DFT results

[HSE06+D3(BJ)] Sn4Ta4TeSe3 [I4mm], -2% biaxial strain in the (001) plane (remark: doubtful): energy difference ΔE with respect to the unstrained lattice = 4.816 meV/atom
[DFT (PBEsol)] Cs₄CdSc₂Cl₁₂ [#166], +1.12% shear, axes [112̄0] and [11̄00]: energy difference ΔE with respect to the unstrained lattice = 0.139 meV/atom, shearing stress (τ) = 0.135 GPa
[r2SCAN meta-GGA] kesterite CZTS, uniaxial ε_[110] = -3.6%, ε_⊥ = 0: energy difference ΔE with respect to the unstrained lattice = 11.17 meV/atom, uniaxial stress (+ tensile, − compressive) = -4.906 GPa
[PET-OMAD-S (machine-learned potential)] Cu₂Al₃ [#164], uniaxial ε_[11̄00] = +2.4%, ε_⊥ = 0: energy difference ΔE with respect to the unstrained lattice = 4.024 meV/atom, uniaxial stress (+ tensile, − compressive) = 3.568 GPa
[MACE-MPA-0 (machine-learned potential)] La₂FeRhGe₄ [#38], ε_biax = +0.75% in the (010) plane: energy difference ΔE with respect to the unstrained lattice = 1.180 meV/atom, avg. in-plane stress (+ = tension) = 1.218 GPa
[SevenNet-0 (machine-learned potential)] HfAl₂F₈ [#12], +2% (010) biaxial strain, out-of-plane dimension fixed: energy difference ΔE with respect to the unstrained lattice = 4.860 meV/atom, avg. in-plane stress (+ = tension) = 2.652 GPa
[PET-OMat-S (machine-learned potential)] Ba2LaSbO6 [R-3], -1% biaxial strain in the (0001) plane: energy difference ΔE with respect to the unstrained lattice = 1.909 meV/atom, avg. in-plane stress (+ = tension) = -1.855 GPa
[PET-OMat-S (machine-learned potential)] SmIr₃B [#221], +1.5% (001) biaxial strain, out-of-plane dimension fixed: energy difference ΔE with respect to the unstrained lattice = 10.36 meV/atom, avg. in-plane stress (+ = tension) = 6.901 GPa
[MACE-MPA-0 (machine-learned potential)] Fe₂CoCuB₄ [#44], uniaxial strain ε = -0.8% along [100]: energy difference ΔE with respect to the unstrained lattice = 0.329 meV/atom, uniaxial stress (+ tensile, − compressive) = -1.670 GPa
[PET-MAD-S 1.6 (machine-learned potential)] TcPt₃O₆ [#65], ε_biax = -3% in the (010) plane (remark: doubtful: it relaxed to a cell whose proportions differ from the given one's by over 8%): energy difference ΔE with respect to the unstrained lattice = 22.33 meV/atom, avg. in-plane stress (+ = tension) = -10.40 GPa
[SevenNet-l3i5 (machine-learned potential)] HfPdCu [#107], ε_biax = -1.5% in the (110) plane: energy difference ΔE with respect to the unstrained lattice = 6.816 meV/atom, avg. in-plane stress (+ = tension) = -4.779 GPa
[EAM (force field)] Ta5W2 [C2/m], -1% biaxial strain in the (001) plane: energy difference ΔE with respect to the unstrained lattice = 3.334 meV/atom, avg. in-plane stress (+ = tension) = -3.089 GPa
[PET-OMAD-S (machine-learned potential)] SrTiO3 [I4/m], +1% biaxial strain in the (001) plane: energy difference ΔE with respect to the unstrained lattice = 0.579 meV/atom, avg. in-plane stress (+ = tension) = 0.754 GPa
[r2SCAN meta-GGA] Ga₂Al₄N₃P₃ [#8], ε_biax = +1% in the (100) plane: energy difference ΔE with respect to the unstrained lattice = 2.347 meV/atom, avg. in-plane stress (+ = tension) = 2.536 GPa
[PET-OMat-S (machine-learned potential)] MoRuIrO6 [P3m1], -3.6% biaxial strain in the (0001) plane: energy difference ΔE with respect to the unstrained lattice = 30.78 meV/atom, avg. in-plane stress (+ = tension) = -9.744 GPa
[Stillinger-Weber (force field)] Hg5S2Te3 [I-4m2], +2.25% shear strain between [001] and [110]: energy difference ΔE with respect to the unstrained lattice = 0.992 meV/atom, shearing stress (τ) = 0.474 GPa